Calculated properties

Calculations on the (013) twin boundary of monoclinic HfO$_{2}$ with r2SCAN (remark: a lower structure may exist; may depend on the cell's size) yield a shortest Hf–Hf interatomic distance of 3.20 Å, a min. Hf–O distance, d$_{min}$ of 1.94 Å and a shortest O–O interatomic distance of 2.46 Å.
With r2SCAN, we obtain for an hcp Hf bicrystal boundary of symmetric tilt type, GB plane (11-27), tilt axis [1-100] (remark: may depend on the cell's size) a minimum Hf–Hf separation of 2.76 Å.